Calculated properties

low-cristobalite SiO2 (101) facet terminated by single silanols at 4.9/nm², O atom (in a molecule with no bond to the surface; bonded to C and Si; accepting an H bond from O; one of 3 alike) of intact adsorbed SiMe(OMe)3, surface concentration Γ = 0.61 nm⁻² / PBEsol ΔSCF on r²SCAN+rVV10 geometries (remark: not checked against measurements) / core-level O 1s binding-energy shift (relative to O bonded to C and Si in gaseous SiMe(OMe)3) 0.75 eV
hafnium dioxide (HfO2) (Pca21), silicon–oxygen complex (Si_Hf–O_i), charge +1, spin 1/2, about C1 symmetry, nucleus: Hf with 8 O at 2.03 to 2.87 Å, 2.87 Å from the atom with the most spin / DD-PBE0 on HSE06 geometries (remark: the electron may be partly the host's own; the isotropic part lacks core polarization) / isotropic ¹⁷⁷Hf hyperfine coupling a -0.66 MHz / axial ¹⁷⁷Hf hyperfine coupling b (A∥ = a + 2b) 1.04 MHz
β-Si3N4(0001) (OH: 6.0 nm⁻², NH: 6.0 nm⁻²), band of the antisymmetric Si-N stretch of NH bonded to two Si (mixed with the bend of OH bonded to Si; one mode per cell) at the reacting site after the step O-H* + HfCl4 → O-HfCl3* + HCl, lateral cell size 1.5 nm² / HSE06-D3(BJ) (remark: the product may have lower forms) / mean length of the stretching bonds 1.698 Å
RhO(CH2CHCH2)* → RhO* + CH2CHCH2* on Rh(100) / r²SCAN+rVV10//rev-vdW-DF2 (remark: the same calculation in rev-vdW-DF2 missed its lab check) / activation barrier from the adsorbed reactant 0.34 eV